First-principles data

formula & space group & system & method & volume [Å³ per atom] \\
\hline
SnSeTe & C2/m, no. 12 & -0.5% biaxial strain in the (100) plane & LDA & 27 \\